Calculations on a Zn atom (in CH3Zn; bonded to C, and to Cl of the surface) of reacted ZnMe2 (split into CH3ClZn (with Cl from the slab, with no bond to the surface) and CH3 (on Si)) on (2×1)-reconstructed Si(100) surface with each dimer atom capped by one Cl (0.85 nm⁻² coverage) with r2SCAN ΔSCF on r2SCAN+rVV10 geometries (remark: its lab check passed, but had no case like this; its calibration, in a metal, may not carry over; other products may be lower) yield a BE(Zn 2p3/2) relative to E_vac of the surface prior to adsorption (single-line experimental calibration) of 1028.51 eV. Calculations on GaP (F-43m) with Mg on 1.56% of the Ga sites (3.9×10²⁰ cm⁻³) (periodic array of neutral dopants, at the undoped r2SCAN lattice, no spin-orbit coupling) with LAK on r2SCAN geometries (remark: the same calculation in HSE06 missed its lab check) yield a calculated energy gap change of the dopant-free host with an equal number of holes in a homogeneous neutralizing background of 0.011 eV, an optical effective mass of the undoped host with the same number of holes in a jellium background of 0.474 m_e and a ħω_p (unscreened, undoped host with jellium background, equal hole density) of 1.06 eV. With RPBE, we obtain for Ge diffusion along the Σ11 (113)[1-10] symmetric tilt grain boundary in fcc Rh (remark: the same calculation in r2SCAN missed its lab check) an E_segr vs the solute in its ground-state site in bulk Rh (<0 = bound) of -0.28 eV. With rev-vdW-DF2, we obtain for the transition state for diffusion of O into the Si/Ti-terminated C54-TiSi2(131) surface (axes a < b < c, 1.4 O atoms/nm², between its most stable site up to 2.15 Å deep and that 2.15 to 4.3 Å deep) a lower frequency of the two O modes orthogonal to the reaction coordinate in a rigid host of 435 1/cm and a higher of the two O vibrational frequencies perpendicular to the path (host atoms fixed) of 466 1/cm. Calculations on ferroelectric orthorhombic (Pca2_1) Hf0.5Zr0.5O2(111) sandwiched between short-circuited Rh(111) electrodes (6 cation planes thick, ordered alloy, fcc Rh strained to fit the film, abrupt single-domain model, polarization counted from cubic fluorite, with 1/2 O removed and 1/2 N added for each outermost cation at its top interface, polarized toward the top interface, at the interface that the polarization points toward) with r2SCAN+rVV10 (remark: not checked against measurements) yield a number of contacts from film N to electrode Rh, normalized by interface area of 13.3 per nm², a length of the shortest contact between nitrogen in the film and rhodium in the electrode of 2.03 Å, a mean contact distance between the film's nitrogen and the electrode's rhodium atoms of 2.07 Å, a number of contacts from film O to electrode Rh, normalized by interface area of 2.2 per nm², a length of the shortest contact between oxygen in the film and rhodium in the electrode of 2.12 Å and a mean contact distance between the film's oxygen and the electrode's rhodium atoms of 2.12 Å. Calculations on the reaction Si-C + HCl → Si-Cl + H-C of one molecule with one Si-C bond in hydrogenated amorphous silicon carbon nitride (SiCN:H) with 21 at.% H (model composition Si46N32C26H28) (at one 1.94 Å bond picked for a low transition state, with the attacked Si bonded to 2 N and 2 C, and the leaving C to 4 Si at angles of 85°, 91° and 134° to the bond, at the transition state) with r2SCAN+rVV10 (remark: the glass is a bond-switching model; the highest of 2 saddles; a higher saddle may lie on the way) yield an imaginary vibrational frequency with the remaining glass atoms frozen of 1049 1/cm, an internuclear distance r between the attacked silicon and the leaving carbon of 2.05 Å, a Si–Cl distance (attacked atom to the molecule's Cl) of 3.20 Å, a distance between the Cl of the molecule and the transferred H of 1.70 Å and a r(leaving C···transferred H) of 1.42 Å. Calculations on the gas-phase dissociative ionization e⁻ + InMe2(NC4H8) → InMe(NC4H8) + CH3⁺ + 2 e⁻ (ligand: pyrrolidino) with CCSD(T)//ωB97X-D3(BJ) (remark: not checked against measurements) yield a thermochemical onset at 0 K of 12.56 eV. With PBEsol ΔSCF on r2SCAN+rVV10 geometries, we obtain for a C atom (bonded to O and 2 C) of intact adsorbed hexafluoroacetylacetone (enol) on bare GaN(10-10) (coverage 1.01 per nm²) (remark: not checked against measurements; at best metastable, as a reacted form is lower; less sure, as electrons probably drifted into a level that the hole pulls down) a relative C 1s binding energy (zero at C bonded to O and 2 C in Hhfac vapour, 1.31, 1.36 and 1.52 Å from the neighbouring heavy atoms) of -2.34 eV. Calculations on the transition state in the aqueous cleavage of the Sc-O bond of Sc(OH)2(H2O)-OSi(OH)3 (a cluster model of a silicate of Sc) by acid hydrolysis with H3O⁺ (3 further explicit waters, etchant at 1 mol/L, hydrolysis; at this point: Sc-O breaks) with B3LYP-D4/C-PCM yield a Sc–O_LG distance (LG: leaving group) of 3.053 Å and an imaginary-mode frequency ν_i (magnitude) of 89 1/cm. With PBEsol on HSE06 geometries, we obtain for the La_Hf–H_i pair in HfZrO4 (Pc) (polar orthorhombic phase, Hf and Zr in alternate (001) planes, charge -1, spin 1/2, about C1 symmetry, nucleus: Zr with 7 O at 2.03 to 2.30 Å, 3.53 Å from the atom with the most spin) (remark: hardly checked against measurements for such a metal; this charge is never the stable one; much of the isotropic part may be the PAW potential's error; the isotropic part is numerically unsure by about 3 MHz; the orbital term is left out, and may be large; the isotropic part lacks core polarization) a ⁹¹Zr Fermi contact term A_iso of -10.9 MHz. With LAK on r2SCAN geometries, we obtain for a Zn atom (bonded to 4 O; 2.43 Å from the defect) at an O vacancy holding two H (charge +2; as one H on metal and a hydroxyl; the missing O was bonded to 1 In and 3 Zn; nearest metals In at 1.9 Å, Zn at 2.2 Å, Zn at 2.2 Å, Zn at 2.3 Å and In at 3.3 Å) in non-crystalline In-Zn oxide of metal composition In:Zn = 1:3 (remark: such values missed their lab check; a learned potential made the glass) a C_Q (e²qQ/h) of ⁶⁷Zn of -18.6 MHz. With r2SCAN+rVV10//rev-vdW-DF2, we obtain for the reaction Pt(CH3)2(cod)(g) + 2 HCHO(g) → Pt(s) + 5 C2H2(g) + 2 CO(g) + 6 H2(g) (cod: 1,5-cyclooctadiene) (remark: this method missed its lab check, putting depositions too far uphill) an electronic energy of reaction of 14.43 eV, a Gibbs free energy change at 200 °C for gaseous reactants and products each at 1 bar of 5.88 eV, a Gibbs free energy change at 300 °C for gaseous reactants and products each at 1 bar of 4.43 eV and a Gibbs free energy change at 400 °C for gaseous reactants and products each at 1 bar of 2.96 eV. Calculations on the transition state of the gas-phase ligand exchange Ti(CH3)Cl3 + Al(N(CH3)2)3 → Ti(N(CH3)2)Cl3 + Al(N(CH3)2)2(CH3) (singlet path) with ωB97X-D3(BJ) yield an Al···C separation in the nascent bond of 2.40 Å and a MBO of the forming Al–C bond of 0.29. Calculations on an O atom (neighbours In at 2.08 Å (which has 5 O), In at 2.12 Å (6 O), In at 2.15 Å (6 O), In at 2.18 Å (6 O)) in amorphous mixed oxide of indium, gallium and zinc in the atomic proportions 3:2:1 (quenched structure 8, no defects, broadening of 1 eV, energy axis shifted so the ZnO peak matches experiment) with LAK with a full core hole on r2SCAN geometries (remark: such values missed their lab check; a learned potential made the glass) yield an O K-edge onset energy (σ = 0.25 Mb) of 531.96 eV, a normalized first moment of the O K-edge XAS spectrum over 528–548 eV of 538.69 eV, a position of the 1st of 4 absorption peaks at the O K edge of 533.8 eV, an O K-edge NEXAFS peak energy (2nd peak out of 4) of 536.3 eV, an energy of the 3rd of 4 peaks in the O K-edge XAS spectrum of 537.5 eV and a photon energy of the 4th of 4 absorption maxima at the oxygen K edge of 542.2 eV. With r2SCAN+rVV10, we obtain for trisilylamine adsorbed on bare Ni(111) (coverage 1.20 per nm², reacted: split into Si3NH6 (on Ni) and 3 × H (on Ni), 3 Si-H bonds opened) (remark: this method missed its lab check; other products may be lower) an adsorption energy with surface reaction, referenced to the gas-phase molecule (exothermic negative) of -5.12 eV. Calculations on atomic F adsorbed on Al-terminated RuAl(100) precovered with 14.9 F per nm² (supercell area of 1.07 nm²) with rev-vdW-DF2 (remark: the surface itself rearranges; the layer rearranges into a higher form than its reference, and a lower one may exist) yield a Bader charge on the adsorbate (net) of -0.91 e, a ΔWF on adsorption of -0.21 eV and a wavenumber of the stiffest harmonic adsorbate mode of 386 1/cm. Calculations on O on N's site next to a vacancy of B in h-BN (P63/mmc) (at the measured lattice, charge -1, spin 1/2, about C2v symmetry) with PBEsol on HSE06 geometries yield a total boron spin population of 0.04 electrons, a total nitrogen spin population of 0.96 electrons and a total oxygen spin population of 0.00 electrons. With HSE06, we obtain for Ga on Al's site next to Ge on Al's site in alpha-Al2O3 (R-3c) (charge 0, spin 1/2, about C3 symmetry, nucleus: Al with 6 O at 1.84 to 1.99 Å, 3.47 Å from the atom with the most spin, mean of 3 alike) (remark: this charge is never the stable one; the isotropic part lacks core polarization) an isotropic component of the aluminum-27 hyperfine interaction of 3.49 MHz and a ²⁷Al anisotropic hyperfine constant b (A∥ = a + 2b) of 0.74 MHz. Calculations on an In atom (bonded to 5 O; to 6 O without the defect; 2.46 Å from the defect) at an O vacancy (charge 0; the missing O was bonded to 4 In; nearest metals In at 1.7 Å, In at 2.4 Å, In at 2.5 Å, In at 2.8 Å and Zn at 3.7 Å) in non-crystalline In-Zn oxide of metal composition In:Zn = 2:1 with r2SCAN (remark: such values missed their lab check, which had only other elements; a learned potential made the glass; includes a lasting rearrangement of the glass) yield a ¹¹⁵In NQCC (C_Q) of 287 MHz and an EFG asymmetry parameter η of 0.64. Calculations on the reaction O-Sn(NMe2)3* + O → O-Sn(NMe2)2(NMeCH2)* + OH (hydrogen abstraction by a radical; following O-H* + Sn(NMe2)4 → O-Sn(NMe2)3* + HNMe2; the grafted Sn is bonded to one O and one OH of the surface) on hydroxylated rutile SnO2(110) with 4.7 on-top OH and 4.7 bridging OH per square nanometre (1.29 nm² supercell) with rev-vdW-DF2//r2SCAN+rVV10 (remark: not checked against measurements; sensitive to the slab's thickness; the starting surface has a lower form) yield an E(separated products) − E(separated reactants) of -2.74 eV. With r2SCAN on r2SCAN+rVV10 geometries, we obtain for an O atom (bonded to Ru; one of 2 alike) of intact adsorbed RuO4 on bare anatase TiO2(101) (coverage 0.86 per nm²) a ground-state Bader charge of O of -0.51 e. With HISS, we obtain for a C dangling bond (backed by three C) near the interface of SiO2 on diamond(111) (0.7 Å into the diamond from interface 1, total charge +1, reaction: C-H + H on an anion → bare C + H2) (remark: one path at one site in one model; not checked against measurements) an energy of the initial state relative to the neutral dangling bond alone, H2 in the gas and a hole at the valence edge of diamond of -3.43 eV, an energy of the transition state relative to the neutral dangling bond alone, H2 in the gas and a hole at the valence edge of diamond of 0.15 eV and an energy of the final state relative to the neutral dangling bond alone, H2 in the gas and a hole at the valence edge of diamond of -0.15 eV. With PBEsol on rescaled r2SCAN geometries, we obtain for a single F atom inserted into amorphous Cu50Ta50 (zero-point energy omitted, average of the model structures) (remark: not checked against measurements; a learned potential made the glass) a solution energy E_s per dissolved atom at the energetically preferred site, from F2 gas of -2.25 eV. Calculations on the band of the antisymmetric deformation of CH3 bonded to Si (mixed with the antisymmetric deformation of CH3 bonded to N; umbrella of CH3 bonded to N; 7 modes per cell) at the reacting site after the step SiMe3(NMe2) → SiMe3* + NMe2* on bare GaAs(110) (1.4 nm² surface cell) with r2SCAN+rVV10 (remark: not checked against measurements; the product may have lower forms) yield an I_IR per cell (E ⊥ surface) of 4.6 km/mol. Calculations on Te_O in wurtzite ZnO (net magnetization 0 μB (q = +4), 1 μB (q = +3), metastable geometry for q = +3) with HISS (remark: the same atoms are lower as another defect; one charge is never the lowest (negative U); an unsure charge correction) yield a mass-weighted displacement ΔQ between charge states +4 and +3 of 8.96 amu^½ Å and a largest shift in atomic position between the relaxed +4 and +3 charge states of 0.81 Å. With CCSD(T)//ωB97X-D3(BJ), we obtain for the gas-phase protolysis MoHF5 + H2 → MoH2F4 + HF (remark: the same calculation in ωB97M-V missed its lab check on transition metals' reaction enthalpies; a species has a lower, rearranged form) a heat of reaction ΔH at 298 K of 30.8 kJ mol⁻¹. Calculations on Ni(acac)2 adsorbed on Al/Ni-terminated NiAl(110) precovered with 4.9 C2H5 per nm² (1.64 nm² cell, acac: acetylacetonate) with r2SCAN+rVV10//rev-vdW-DF2 (remark: the same calculation in rev-vdW-DF2 missed its lab check on clean surfaces; it binds differently on the clean surface) yield a shift in adsorption energy vs. the clean surface (positive if weaker) of 1.53 eV. With HSE06-D3(BJ)//r2SCAN+rVV10, we obtain for the etch step (*Ge)(*GeH)2Ge• + CHF3(g) → (*Ge)(*GeH)2GeF + CHF2(g) (the dangling bond taking F from CHF3) on Ge(110), with one H on each top Ge atom (1.36 nm² cell) (remark: its k-points omit Γ, so the gap may be too wide) a vacuum-aligned lowest unoccupied level of the product slab, free of gaseous products of -2.88 eV. With r2SCAN+rVV10, we obtain for the reaction Si-O + H2 → Si-H + H-O of one molecule with one Si-O bond in borosilicate glass with an atomic ratio B:Si = 4:15 (modeled as Si30B8O72) (in the product state after cleavage of one typical Si–O bond (length 1.63 Å, Si–O–Si angle 126°, Si center bound to 4 O, departing O to 2 Si)) (remark: the glass is a bond-switching model) an internuclear distance r between the attacked silicon and the leaving oxygen of 3.27 Å, an internuclear distance r between the target silicon and the molecule's hydrogen atom that attacks it of 1.44 Å, an attacking hydrogen–transferred hydrogen separation of 2.96 Å and a r(leaving O···transferred H) of 0.97 Å. With PBEsol on r2SCAN geometries, we obtain for Re migration by the vacancy mechanism in TiAl3 (I4/mmm) (starting from Re on Al's site and a vacancy of Al, whose lowest pair has Re moved to Ti's site) (remark: not checked against measurements; the host rearranges differently round the pair and the lone vacancy) a vacancy–solute binding energy, positive for attraction of 0.76 eV. Calculations on germanium dangling bond with two Ge neighbors and one O neighbor, near the interface between Ge(001) and GeO2 (0.9 Å into the Ge from interface 1, total charge 0, reaction: Ge-H + NH3 → Ge-NH2 + H2) with HSE06 (remark: one path at one site in one model; the bonds that change differ from those named; an end point may not be fully relaxed; may include a change elsewhere in the stack; more than one step, with one saddle converged; the path dips below its start; not checked against measurements) yield an activation barrier in the forward direction of 1.49 eV. With LC-ωPBE-D3(BJ)/SMD//B3LYP-D4 with no outer waters and a literature proton hydration energy, we obtain for the formation of the [Cr(C6H5O7)(OH)(H2O)2]⁻ anion by H⁺ release from aqueous [Cr(C6H5O7)(H2O)3] (ligand, in any protonation state: citrate) (remark: the same calculation in ωB97M-V/SMD missed its lab check; the method's mean absolute error on like measurements is 4.1 log units) an acid dissociation constant (pKa) at 25 °C of 7.4.